Computed values

crystal & case & functional & remark & result \\
\hline
perovskite SrTiO3 with 2 Gd for Sr and 1 Sr vacancy in 8 formula units & lowest arrangement found, stress-free, space group Pmm2 & PBEsol & not checked against measurements & lowest zone-centre optical mode frequency (39-atom cell, LO–TO splitting neglected) 48 cm-1; highest long-wavelength optical phonon frequency (39-atom cell, no longitudinal-transverse splitting) 820 cm-1 \\
Sr$_5$Ti$_4$O$_{13}$ in the Ruddlesden-Popper structure & (001) film at -3% biaxial strain, space group Ccce & PBEsol & not checked against measurements & lowest zone-centre optical mode frequency (44-atom cell, LO–TO splitting neglected) 65 cm-1; highest long-wavelength optical phonon frequency (44-atom cell, no longitudinal-transverse splitting) 865 cm-1 \\
8-formula-unit SrTiO$_3$ perovskite supercell with 4 Ca substituted for Sr & one quasi-random cell, (001) film clamped to the lattice of SrMoO3, space group Pm & PBEsol & not checked against measurements; for one orientation of the dopants & lowest zone-centre optical mode frequency (40-atom cell, LO–TO splitting neglected) 48 cm-1; highest long-wavelength optical phonon frequency (40-atom cell, no longitudinal-transverse splitting) 803 cm-1 \\
TiO$_2$ (anatase, 8 f.u.) with Ti partially replaced by 1 Pb and 2 Ta & relaxed to zero stress, lowest-energy configuration sampled, SG P2 & PBEsol & not checked against measurements & lowest zone-centre optical mode frequency (24-atom cell, LO–TO splitting neglected) 47 cm-1; highest long-wavelength optical phonon frequency (24-atom cell, no longitudinal-transverse splitting) 913 cm-1 \\
(Al, Sb) co-doped rutile TiO$_2$ with 4 Al and 4 Sb on Ti sites in 8 formula units & most stable configuration found, cell and ions fully relaxed, P$\bar{4}$21m symmetry & PBEsol & not checked against measurements & lowest zone-centre optical mode frequency (24-atom cell, LO–TO splitting neglected) 119 cm-1; highest long-wavelength optical phonon frequency (24-atom cell, no longitudinal-transverse splitting) 785 cm-1 \\
rutile TiO$_2$ supercell (16 formula units) containing 1 oxygen vacancy and 2 Al substituting for Ti & lowest-energy configuration found, (100) film under +1% biaxial strain, space group P1 & PBEsol & not checked against measurements; the rutile cell can't hold a distortion that may lower it & lowest zone-centre optical mode frequency (47-atom cell, LO–TO splitting neglected) 77 cm-1; highest long-wavelength optical phonon frequency (47-atom cell, no longitudinal-transverse splitting) 876 cm-1 \\
Pb-doped Sr$_3$Ti$_2$O$_7$ (Ruddlesden-Popper phase, 4 Sr replaced per 2 formula units) & most stable configuration found, cell and ions fully relaxed, P$\bar{1}$ symmetry & PBEsol & not checked against measurements; functionals give different space groups & lowest zone-centre optical mode frequency (24-atom cell, LO–TO splitting neglected) 39 cm-1; highest long-wavelength optical phonon frequency (24-atom cell, no longitudinal-transverse splitting) 805 cm-1 \\
perovskite CaTiO3 with 1 La for Ca and 1 Al for Ti in 8 formula units & one quasi-random cell, stress-free, space group P1 & PBEsol & not checked against measurements & lowest zone-centre optical mode frequency (40-atom cell, LO–TO splitting neglected) 45 cm-1; highest long-wavelength optical phonon frequency (40-atom cell, no longitudinal-transverse splitting) 800 cm-1 \\
superlattice of alternating (110) layers of perovskite SrTiO$_3$ and CaHfO$_3$ & 1 and 1 cation planes in turn, stress-free, space group Ccc2 & PBEsol & not checked against measurements & lowest zone-centre optical mode frequency (40-atom cell, LO–TO splitting neglected) 68 cm-1; highest long-wavelength optical phonon frequency (40-atom cell, no longitudinal-transverse splitting) 807 cm-1 \\
superlattice of alternating rutile TiO$_2$ and ZrO$_2$ layers in the (100) orientation & 2 and 1 cation planes in turn, stress-free, space group Pnn2 & PBEsol & not checked against measurements; the rutile cell can't hold a distortion that may lower it & lowest zone-centre optical mode frequency (36-atom cell, LO–TO splitting neglected) 55 cm-1; highest long-wavelength optical phonon frequency (36-atom cell, no longitudinal-transverse splitting) 814 cm-1 \\
TiO$_2$ in its anatase form & coherently strained (001) film, biaxial ε$_∥$ = -3%, I41/amd symmetry & PBEsol & not checked against measurements & lowest zone-centre optical mode frequency (24-atom cell, LO–TO splitting neglected) 34 cm-1; highest long-wavelength optical phonon frequency (24-atom cell, no longitudinal-transverse splitting) 855 cm-1 \\
4-formula-unit SrTiO$_3$ perovskite supercell with 1 Hf substituted for Ti & P1 phase, (111) film, biaxial strain of 0% & PBEsol & not checked against measurements; for one orientation of the dopants & lowest zone-centre optical mode frequency (20-atom cell, LO–TO splitting neglected) 35 cm-1; highest long-wavelength optical phonon frequency (20-atom cell, no longitudinal-transverse splitting) 828 cm-1 \\
8-formula-unit BaTiO$_3$ perovskite supercell with 3 Ca substituted for Ba & one quasi-random cell, stress-free, space group Pmm2 & PBEsol & not checked against measurements & lowest zone-centre optical mode frequency (40-atom cell, LO–TO splitting neglected) 72 cm-1; highest long-wavelength optical phonon frequency (40-atom cell, no longitudinal-transverse splitting) 808 cm-1 \\
Ba$_3$Zr$_2$O$_7$ in the Ruddlesden-Popper structure & stress-free, space group Cmcm & PBEsol & not checked against measurements; functionals give different space groups & lowest zone-centre optical mode frequency (24-atom cell, LO–TO splitting neglected) 47 cm-1; highest long-wavelength optical phonon frequency (24-atom cell, no longitudinal-transverse splitting) 776 cm-1 \\
rutile cell of 8 TiO$_2$ formula units in which tin replaces 1 of the titanium atoms & (101) film coherently strained to IrO$_2$, space group P$\bar{1}$ & PBEsol & not checked against measurements; for one orientation of the dopants & lowest zone-centre optical mode frequency (24-atom cell, LO–TO splitting neglected) 44 cm-1; highest long-wavelength optical phonon frequency (24-atom cell, no longitudinal-transverse splitting) 810 cm-1 \\
rutile TiO$_2$ supercell (8 formula units) containing 1 oxygen vacancy and 2 Sc substituting for Ti & min-energy config. found, (110) film, 0% biaxial strain, SG Imm2 & PBEsol & not checked against measurements; for one orientation of the dopants & lowest zone-centre optical mode frequency (23-atom cell, LO–TO splitting neglected) 110 cm-1; highest long-wavelength optical phonon frequency (23-atom cell, no longitudinal-transverse splitting) 815 cm-1 \\
rutile TiO2 with 4 In for Ti and 4 Sb for Ti in 8 formula units & lowest arrangement found, stress-free, space group P-421m & PBEsol & not checked against measurements & lowest zone-centre optical mode frequency (24-atom cell, LO–TO splitting neglected) 72 cm-1; highest long-wavelength optical phonon frequency (24-atom cell, no longitudinal-transverse splitting) 735 cm-1 \\
perovskite SrTiO3 with 1 La for Sr and 1 Al for Ti in 8 formula units & one quasi-random cell, stress-free, space group P1 & PBEsol & not checked against measurements & lowest zone-centre optical mode frequency (40-atom cell, LO–TO splitting neglected) 38 cm-1; highest long-wavelength optical phonon frequency (40-atom cell, no longitudinal-transverse splitting) 816 cm-1 \\
anatase TiO2 with 4 F for O and 1 Ti vacancy in 16 formula units & lowest arrangement found, stress-free, space group C2 & PBEsol & not checked against measurements & lowest zone-centre optical mode frequency (47-atom cell, LO–TO splitting neglected) 70 cm-1; highest long-wavelength optical phonon frequency (47-atom cell, no longitudinal-transverse splitting) 821 cm-1 \\
8-formula-unit BaTiO$_3$ perovskite supercell with 6 Ca substituted for Ba & SQS, no configurational averaging, zero stress, space group: P42mc & PBEsol & not checked against measurements & lowest zone-centre optical mode frequency (40-atom cell, LO–TO splitting neglected) 74 cm-1; highest long-wavelength optical phonon frequency (40-atom cell, no longitudinal-transverse splitting) 808 cm-1 \\
Sr$_3$Ti$_2$O$_7$ in the Ruddlesden-Popper structure & coherently strained (001) film, biaxial ε$_∥$ = -0.5%, I4/mmm symmetry & PBEsol & not checked against measurements & lowest zone-centre optical mode frequency (24-atom cell, LO–TO splitting neglected) 60 cm-1; highest long-wavelength optical phonon frequency (24-atom cell, no longitudinal-transverse splitting) 827 cm-1 \\
SrTiO$_3$ (perovskite, 4 f.u. cell, 1 La in place of Sr, 1 Al in place of Ti) & lowest-energy configuration found, (001) film under 0% biaxial strain, space group P1 & PBEsol & not checked against measurements; for one orientation of the dopants & lowest zone-centre optical mode frequency (20-atom cell, LO–TO splitting neglected) 50 cm-1; highest long-wavelength optical phonon frequency (20-atom cell, no longitudinal-transverse splitting) 808 cm-1 \\
perovskite-structured SrTiO$_3$ & (001) film coherently strained to LaNiO$_3$, space group I4cm & PBEsol & not checked against measurements & lowest zone-centre optical mode frequency (20-atom cell, LO–TO splitting neglected) 100 cm-1; highest long-wavelength optical phonon frequency (20-atom cell, no longitudinal-transverse splitting) 841 cm-1 \\
rutile TiO2 & (111) film clamped to the lattice of RuO2, space group Cm & PBEsol & not checked against measurements; its symmetry isn't settled & lowest zone-centre optical mode frequency (24-atom cell, LO–TO splitting neglected) 10 cm-1; highest long-wavelength optical phonon frequency (24-atom cell, no longitudinal-transverse splitting) 826 cm-1 \\